DFT results

HSE06+D3(BJ) run on InGa3Te10 (Cm) (remark: doubtful: it includes the strain energy of another functional's geometry) finished: formation energy referenced to the Cc phases of In2Te5 and Ga2Te5 = 7.462 meV atom⁻¹